formula; space group; case; theory; theoretical largest energy gap near the Fermi level [eV]; theoretical highest occupied to lowest unoccupied eigenvalue gap [eV]
Li4SrSe2I2; P4/mmm, no. 123; -; HSE06@PBE; 3.100; 3.100
Mg4TeSe3; R3m, no. 160; point defect V_Se[0] (site 2 of 3), 32-atom supercell, -3% in-plane biaxial strain, (0001)-oriented in the ordered crystal's frame; PBEsol+D3(BJ); 1.270; 1.270